At the RPBE-D3//r2SCAN+rVV10 level, Ga(NEt2)3 adsorbed on α-cristobalite SiO2(101) with 4.9 single silanols per nm² (molecular adsorbate, areal density 0.61 nm⁻²) (remark: the same calculation in r2SCAN+rVV10 missed its lab check; counts from the monomer, though the vapour can be largely dimers; at best metastable, as a reacted form is lower in r2SCAN+rVV10) shows a binding energy to the surface (negative if bound) of -1.21 eV.
According to rev-vdW-DF2//r2SCAN+rVV10, C5Me5H adsorbed on hydroxylated α-Al2O3(0001), with 15.3 bridging OH per nm² (coverage 0.73 per nm², intact) (remark: not checked against measurements) has a binding energy to the surface (negative if bound) of -0.89 eV.